Calculated properties

Q: What does a mean-field microkinetic model on r2SCAN+rVV10//rev-vdW-DF2 (worse than guessing on published processes) give for the Ni(iPr-dad)2/SiH3CH3 thermal ALD process for NiSi on NiSi(111) with mixed Ni/Si termination (doses: 10 Pa for 2 s then 100 Pa for 10 s, with 5 s purges, iPr-dad: 1,4-diisopropyl-1,4-diazabutadiene) (remark: this model missed its lab check; growth from the precursor alone may be false; the model has no sink for the precursor's carbon, so any that stays limits growth; no growth of NiSi, with solid C favoured; that may be false, as this functional puts deposition too far uphill)?
A: The net Ni growth per cycle (200 °C) is 0.00 atoms/nm² and the net Si growth per cycle (200 °C) is 0.00 atoms/nm².

Q: What does HSE06 on r2SCAN geometries give for a Ga atom (bonded to 4 O; 3.53 Å from the defect) at interstitial H (charge +1; as a hydroxyl; nearest metals Ga at 2.4 Å, In at 2.8 Å, Ga at 2.8 Å, Ga at 3.0 Å and In at 3.1 Å) in non-crystalline In–Ga–Zn oxide with [In]:[Ga]:[Zn] = 1:4:1 (remark: such values missed their lab check; a learned potential made the glass)?
A: The quadrupole coupling C_Q of ⁷¹Ga is 16.3 MHz.

Q: What does DD-PBE0 on HSE06 geometries give for S on P's site next to a vacancy of Ga in zinc-blende GaP [F-43m] (charge 0, spin 1, about C3v symmetry, nucleus: P with 3 Ga at 2.34 to 2.36 Å, with the most spin, mean of 3 alike)?
A: The net spin on the atom (in its Voronoi cell) is 0.425 electrons.

Task: estimate the GGA-PBEsol result for the band of the Hf-N stretch of NH2 bonded to Hf (mixed with the rock of CH3 bonded to N; 2 modes per cell) at the reacting site before the step N-Hf(NH2)(NMe2)2* + NH3 → N-Hf(NH2)2(NMe2)* + HNMe2 (earlier: Hf(NMe2)4 binds at N-H and loses NMe2 as HNMe2, then NH3 replaces the grafted group's NMe2 with NH2, releasing HNMe2) on β-Si3N4(0001) surface terminated with 6.0 NH2 and 6.0 NH per nm² (in-plane cell area of 1.5 nm²).
Answer: mean length of the stretching bonds 2.105 Å

Task: estimate the HISS result for oxygen vacancy (V_O) in amorphous indium zinc oxide with In:Zn = 1:3 (electron chemical potential at the CBM, ½O2 as the reservoir) (remark: a learned potential made the glass; not checked against measurements).
Answer: standard deviation over samples of the formation energy at the most stable site (charge +2) 0.37 eV

Q: What does DD-RSH-CAM give for Mn on the Nb site in trigonal LiNbO3 (remark: this charge state isn't settled)?
A: The distance from the Mn atom to its nearest neighbour, O (charge -4) is 2.07 Å and the displacement of the Mn atom from the lattice site (charge -4) is 0.05 Å.

Q: What does DD-r2SCAN give for Sc on the Hf site in HfSiO4 [I41/amd] (lowest-energy configuration for each charge state) (remark: not checked against measurements)?
A: The relaxation volume (charge -1, Fermi level at the valence band top) is 1.3 Å³, the relaxation volume (charge -1, Fermi level at the conduction band bottom) is -2.6 Å³, the slope of the formation energy with tensile biaxial strain in the (001) plane (charge -1, Fermi level at the valence band top) is -13 meV/% and the slope of the formation energy with tensile strain under uniaxial stress along [100] (charge -1, Fermi level at the valence band top) is -6 meV/%.

Task: estimate the r2SCAN on HSE06 geometries result for a defect pair of interstitial H and As on the N site in wurtzite GaN [P63mc] (charge 0, spin 1/2, about Cs symmetry, nucleus: As with 4 Ga at 2.27 to 2.30 Å, part of the defect, 3.21 Å from the atom with the most spin) (remark: this charge is never the stable one; the isotropic part lacks core polarization; in a test radical the isotropic part was over 25% off the all-electron value).
Answer: isotropic ⁷⁵As hyperfine coupling a 10.6 MHz and axial ⁷⁵As hyperfine coupling b (A∥ = a + 2b) 0.25 MHz

Task: estimate the r2SCAN-D4//ωB97X-D3(BJ) result for the gas-phase ion-pair formation e⁻ + SiI(NMe2)3 → SiI(NMe2)2⁻ + NMe2⁺ (rearranged) + e⁻ (remark: not checked against measurements).
Answer: thermochemical threshold energy at 0 K 7.90 eV

Task: estimate the RPBE//rev-vdW-DF2 result for the reaction Ru(Me-amd)2(CO)2* → Ru(Me-amd)2(CO)* + CO* on Al-terminated RuAl(100) precovered with 1.9 Me-amd per nm² (1.61 nm² cell, Me-amd: N,N'-dimethylacetamidinate) (remark: DFT didn't follow the whole path; the reactant is unbound in this method, so this means little).
Answer: activation barrier from the adsorbed reactant 1.17 eV

Q: What does r2SCAN meta-GGA give for an O atom (bonded to 2 Ga and 1 Zn; 3.45 Å from the defect) at interstitial H (charge -1; as a hydroxyl; nearest metals Zn at 2.4 Å, Zn at 2.5 Å, Ga at 2.6 Å, Ga at 2.7 Å and Zn at 2.7 Å) in amorphous Ga-Zn-O with Ga:Zn = 1:1 (remark: not checked against measurements; a learned potential made the glass; metals trap two of the electrons; includes a lasting rearrangement of the glass; without the cell's charged background, about 0.2 eV higher per unit of positive charge; with the core hole its sign may differ)?
A: The initial-state O 1s binding-energy shift (relative to its element's mean in the defect-free film) is -0.38 eV and the initial-state O 1s binding-energy shift (relative to the same atom without the defect) is 0.15 eV.

Task: estimate the r2SCAN + one-dimensional multiphonon theory with HSE06 coupling result for S on C's site next to interstitial C in 4H-SiC [P63mc] (on the hexagonal site of C, net spin 1 μB at charge +1 and 0 μB at charge 0, in a metastable form at charge +1) (remark: it has rearranged away from the named sites; such values missed their lab check badly, and real capture can be far faster).
Answer: direct multiphonon capture cross-section at 300 K (hole capture at charge 0) 1.3e-15 cm²

Task: estimate the r2SCAN ΔSCF result for a defect pair of interstitial H and Mg on the B site in hexagonal BN (at the measured lattice, charge 0, atom: N with 1 H at 1.02 Å, 2 B at 1.45 Å and 1 Mg at 2.10 Å, 1.0 Å from the defect) (remark: such values missed their lab check).
Answer: core-level N 1s binding-energy shift (relative to the perfect crystal) 0.46 eV, initial-state part of the N 1s shift (relative to the perfect crystal) 0.34 eV and final-state (screening) part of the N 1s shift (relative to the perfect crystal) 0.12 eV

Q: What does r2SCAN on r2SCAN+rVV10 geometries give for the adsorbed product of the step SiMe3(NMe2) → SiMe3* + NMe2* on bare InAs(110) (coverage 0.64 per nm²) (remark: the product may have lower forms)?
A: The shift of the vacuum level by the adsorbate (relative to the adsorbate-free surface) is -0.26 eV.

Q: What does DD-PBE0 on r2SCAN geometries give for an extra Pt atom in amorphous Al2O3 (Fermi level at mid-gap) (remark: not checked against measurements; a learned potential made the glass)?
A: The most stable charge state is 0.00 e.

Q: What does r2SCAN ΔSCF give for an O atom (neighbours Zn at 1.96 Å (which has 5 O), Zn at 1.98 Å (3 O), Zn at 1.99 Å (5 O), Zn at 2.30 Å (5 O), Zn at 2.44 Å (5 O); 3.79 Å from the defect) at an O vacancy holding one H (charge -1; as H on metal; the missing O was bonded to 2 In and 2 Zn; nearest metals Zn at 2.0 Å, In at 2.0 Å, Zn at 2.2 Å, In at 2.4 Å and Zn at 3.1 Å) in non-crystalline In–Ga–Zn oxide with [In]:[Ga]:[Zn] = 5:1:6 (remark: not checked against measurements; a learned potential made the glass; it may ionize in a larger cell; metals trap two of the electrons, and in HSE06 such forms are almost never as stable as charge +1; without the cell's charged background, about 0.2 eV higher per unit of positive charge)?
A: The core-level O 1s binding-energy shift (relative to its element's mean in the defect-free film) is -1.04 eV.

Task: estimate the HSE06 on r2SCAN geometries result for an O atom (bonded to 3 Ga; 3.19 Å from the defect) (the higher in coupling of 2 such) at interstitial H (charge -1; as a hydroxyl; nearest metals Ga at 2.4 Å, Ga at 2.5 Å, Ga at 2.6 Å, Ga at 2.6 Å and Ga at 2.9 Å) in am-Ga2O3 (remark: such values missed their lab check; a learned potential made the glass; metals trap two of the electrons; includes a lasting rearrangement of the glass).
Answer: quadrupole coupling C_Q of ¹⁷O 4.04 MHz

Q: What does PBEsol ΔSCF on r2SCAN+rVV10 geometries give for a C atom (bonded to 3 H and C; one of 3 alike) of intact adsorbed GaEt3 on a-Al2O3 (7.2 F/nm²) (surface coverage 0.90 nm⁻²) (remark: its lab check passed, but had no case like this; one small patch, and a learned potential made the glass; the surface is metastable, as it has a lower form; a bond of the surface opens)?
A: The core-level C 1s binding energy (from the vacuum level of the adsorbate-free surface, calibrated to one measured line) is 290.76 eV.

Task: estimate the RPBE on r2SCAN geometries result for interstitial Ir in TiAlN2 [I41/amd] (atomically ordered alloy) (remark: not checked against measurements).
Answer: solution energy (against bulk Ir) 8.59 eV

Task: estimate the r2SCAN+rVV10 result for NHMe2 adsorbed on the clean ZrN (100) surface (molecular adsorbate, areal density 0.73 nm⁻²).
Answer: net Bader charge on the adsorbate -0.05 e and work function change on adsorption -0.31 eV

Q: What does harmonic transition-state theory on r2SCAN+rVV10//rev-vdW-DF2 give for the reaction Rh(CH2CHCHCH2)(Cp)* + O* → Rh(CH2CHCHCH2)* + cyclo[CH(O)CHCHCHCH]* on Rh(100) (remark: the same calculation in rev-vdW-DF2 missed its lab check on barriers; only an estimate, as no saddle converged)?
A: The log10 of the backward rate constant in s⁻¹ (300 °C, per site at unit coverages) is -0.5.

Task: estimate the RPBE//r2SCAN+rVV10 result for the reaction H(g) → H(surface) on initially clean Ag(111) after adsorption of 10.4 H atoms per nm² (surface area of 0.86 nm² per cell) (remark: r2SCAN+rVV10 missed its lab check).
Answer: mean reaction energy (from zero up to this coverage) -1.94 eV

Q: What does GGA-PBEsol give for vanadium on the Mg site in rock-salt MgO (q = +1, 2 unpaired spins) (remark: sensitive to a small gap between the defect's levels)?
A: The stretching force constant between V and O (the 4 nearest O) is 3.6 eV/Å² and the stretching force constant between V and O (the 5th to 6th nearest O) is 3.9 eV/Å².

Q: What does B3LYP-D4/C-PCM with 12 explicit outer waters give for [Ru(C6H4O2)3]3- in aqueous media (octahedral, doublet, ligand bound by 6 phenolic O; ligand, in any protonation state: catecholate)?
A: The mean bond length from Ru to the ligand's phenolic O is 2.061 Å, the number of hydrogen bonds donated to the outer waters is 0.00 and the number of hydrogen bonds accepted from the outer waters is 11.